First-principles data

| Crystal | System | Theory | Sc-Br distance (bond that the reaction breaks) [Å] | Sc-Br Mayer bond order (bond that the reaction breaks) | Si-H distance (bond that the reaction breaks) [Å] | Si-H Mayer bond order (bond that the reaction breaks) | Sc-H distance (bond that the reaction forms) [Å] | Sc-H Mayer bond order (bond that the reaction forms) |
|---|---|---|---|---|---|---|---|---|
| the reactant complex of the gas-phase ligand exchange ScBr3 + SiH(CH3)3 → ScHBr2 + SiBr(CH3)3 | singlet | ωB97X-D3(BJ) | 2.44 | 1.02 | 1.53 | 0.63 | 1.98 | 0.31 |
| pre-reactive complex for gas-phase ligand exchange between ScBr$_3$ and SiH$_2$Cl$_2$ to form ScHBr$_2$ and SiHBrCl$_2$ | calculated as a singlet | ωB97X-D3(BJ) | 2.44 | 0.99 | 1.47 | 0.94 | 3.31 | 0.00 |